Q: What does DD-RSH-CAM give for Cs4Li2PBi [Amm2]?
A: The theoretical smallest direct gap is 1.489 eV and the median energy of optical excitations is 3.522 eV.

Task: estimate the r2SCAN+D3(BJ) result for C10H8ClNO2S [P-1].
Answer: theoretical smallest direct gap 4.206 eV